| Formula | Symmetry | Case | Method | Remark | Result |
|---|---|---|---|---|---|
| clean (0001) facet of Ru | - | tetrakis(tert-butoxo)hafnium adsorbed on a full inhibitor layer of acetic acid (bound by AcOH → C2H3O2* + ½ H2; 7.6 per nm²), slab cell with a surface area of 1.57 nm² | rev-vdW-DF2//r2SCAN+rVV10 | not checked against measurements | molecular ΔE_ads (negative for binding) -0.63 eV |
| amorphous SiO2 with 4.1 OH/nm² | - | band of the antisymmetric deformation of CH3 bonded to N (mixed with the antisymmetric deformation of CH3 bonded to C; 5 modes per cell) at the reacting site before the step O-H* + O-Hf(NEtMe)3* → (O)2Hf(NEtMe)2* + HNEtMe (earlier: Hf(NEtMe)4 binds at O-H and loses NEtMe as HNEtMe), A_cell = 1.5 nm² | rev-vdW-DF2 | not checked against measurements; one small patch, and a learned potential made the glass | infrared intensity I_⊥ (per cell, field perpendicular to the surface plane) 5.9 km/mol |
| AlN (wurtzite), Mg content 12.5% and Mo content 4.17% of cation sites | - | fully relaxed, single Al40Mg6Mo2N48 SQS | HSE06 hybrid DFT | the same calculation in r2SCAN+rVV10 missed its lab check | piezoelectric coupling coefficient k_t^2 10.3 % |
| gaseous InMe(AsH3) | - | name: (arsine)(methyl)indium | PBE0-D3(BJ)//ωB97X-D3(BJ) | not checked against measurements; more diffuse functions might bind the anion more | adiabatic electron affinity EA_ad 0.23 eV; vertical detachment energy of the anion 0.31 eV |
| reaction RuCp2* → Ru(cyclo[CCHCHCHCH])(Cp)* + H* on Ru/Si-terminated CsCl-type RuSi(110) | - | - | RPBE//rev-vdW-DF2 | this method puts whole depositions too far uphill | surface reaction energy ΔE, each adsorbate in its own cell 0.08 eV |
| AlN | P63mc, #186 | carbon replacing aluminum at the prismatic stacking fault on the (11-20) plane, 1/2[1-101] translation, in the +1 charge state | PBEsol on r2SCAN geometries | not checked against measurements | ΔE_seg (site adjacent to the fault plane, nearest position, negative = segregation favored) -0.121 eV; segregation energy at the lowest-energy site near the fault (negative = bound) -0.422 eV |
| SiH3(NMe2) adsorbed on chlorinated monoclinic HfO2(-111), with 2.3 terminal Cl and 6.9 bridging Cl per nm² | - | intact molecule, surface coverage 0.76 nm^-2 | RPBE-D3//r2SCAN+rVV10 | not checked against measurements | adsorption energy, negative when adsorption is favourable -0.43 eV |
| V_O defect in amorphous Ga-Zn oxide, Ga/Zn = 5/1 | - | structure 8, 174 atoms per cell | HSE06 (relaxed in HSE06) + transition-state theory with r2SCAN prefactors | a learned potential made the glass; not checked against measurements | log10 of the effective defect diffusivity in cm²/s at 100 °C, Fermi level at the conduction band minimum, including trapping at charge 0 -32.2; log10 of the effective defect diffusivity in cm²/s at 200 °C, Fermi level at the conduction band minimum, including trapping at charge 0 -25.6; log10 of the effective defect diffusivity in cm²/s at 300 °C, Fermi level at the conduction band minimum, including trapping at charge 0 -21.4; log10 of the effective defect diffusivity in cm²/s at 400 °C, Fermi level at the conduction band minimum, including trapping at charge 0 -18.4 |
| Si(100)-(2×1) with one Si–OH and one Si–H on every dimer (same-side OH ordering along the row) | - | reaction O-H* + SiCl4 → O-SiCl3* + HCl (first ligand exchange), lateral cell size 1.18 nm² | transition-state theory on HSE06-D3(BJ)//r2SCAN+rVV10 | r2SCAN+rVV10 missed its lab check on barriers | common logarithm of the reaction rate in s⁻¹ per open site under 1 Torr of reactant gas at 100 °C -1.8; common logarithm of the reaction rate in s⁻¹ per open site under 1 Torr of reactant gas at 200 °C -1.3; common logarithm of the reaction rate in s⁻¹ per open site under 1 Torr of reactant gas at 300 °C -1.0; common logarithm of the reaction rate in s⁻¹ per open site under 1 Torr of reactant gas at 400 °C -0.7; log10 k for the surface reaction of the adsorbed reactant (k in s⁻¹, 100 °C) 4.5; log10 k for the surface reaction of the adsorbed reactant (k in s⁻¹, 200 °C) 6.0 |
| aqueous cleavage of the Si-N bond of Si(NH2)2-NH in the ring Si(NH2)2NH(SiH2NH)2 (a cluster model of silicon nitride) by HF with H3O⁺ | - | explicit solvation by 3 extra waters, 1 molar etchant in preassociated form, associative channel | ωB97M-V/C-PCM//B3LYP-D4 | this method missed its lab check | relative Gibbs energy of intermediate 3 (adduct, 25 °C, separated reactants = 0) -91.4 kJ/mol; fourth transition-state free energy with respect to infinitely separated reactants (2 hydrogen transfers, 25 °C) -62.5 kJ/mol; ΔG of adduct intermediate IM4 with respect to the separate reactants at 25 °C -136.2 kJ/mol; ΔG(TS5, Si-N breaking) at 25 °C relative to separated reactants -109.5 kJ/mol; product-complex free energy at 25 °C, referenced to the free reactants -187.7 kJ/mol |
| the 180° domain wall on (100) in tetragonal BaTiO3 | - | at -2% biaxial strain across the polar axis | LDA on r2SCAN+rVV10 geometries | not checked against measurements | domain wall energy per unit area 24 mJ/m² |
| initially bare Mo(100), after adsorbing 1.3 S per nm² | - | reaction H2S(g) → S(surface) + H2(g), 0.79 nm² cell | r2SCAN+rVV10 | this method missed its lab check; a rebuilt layer, which a real surface needn't reach; r2SCAN+rVV10's magnetism here may be an artefact | avg. reaction energy, zero to current coverage -3.60 eV |
| short-circuited W(110)/Pca2_1-Hf0.5Zr0.5O2(001)/W(110) heterostructure | - | 8 cation layers thick, ordered alloy, bcc W strained to match the film, abrupt interfaces, single domain, polarization relative to cubic fluorite, 1/2 extra N per outermost cation at the top interface, P pointing away from that interface | PBEsol with a finer k-mesh on r2SCAN+rVV10 geometries | not checked against measurements; includes any change in the interface's reconstruction | uncorrected E_form relative to the stoichiometric interface, with the nitrogen chemical potential set by N2 at 0 K -2.14 eV per N added |
| an isolated pair of neutral Zr and Xe atoms | - | lowest electronic state found, spin-unrestricted | scalar-relativistic MP2 | unlike r2SCAN's | twice the total spin projection (2S_z) at 3.25 Å 2 |
| zinc-blende SiGe | F-43m | Y on Si's site, an ordered alloy, in its lowest form at each charge | HSE06 hybrid DFT | it may have changed its form; not checked against measurements | charge transition level ε(0/-1) relative to the VBM at -2% biaxial strain in the (001) plane, most favorable defect orientation 0.210 eV; charge transition level ε(0/-1) relative to the VBM at +2% biaxial strain in the (001) plane, most favorable defect orientation 0.236 eV; CTL (0/-1) from the valence band edge at -1% strain, [110] uniaxial loading, most favourable orientation 0.254 eV |
| CHC(C)OH(ads) → CHC(C)O(ads) + H(ads) on the Ir(211) surface | - | - | harmonic transition-state theory on optB88-vdW//rev-vdW-DF2 | the same calculation in rev-vdW-DF2 missed its lab check on barriers | base-10 logarithm of the forward reaction rate constant in s⁻¹ at 200 °C 6.7; base-10 logarithm of the forward reaction rate constant in s⁻¹ at 300 °C 7.7; base-10 logarithm of the forward reaction rate constant in s⁻¹ at 400 °C 8.5; log10 of the reverse rate coefficient in s⁻¹ per surface site at 300 °C, for unit coverages of the reacting species 5.7 |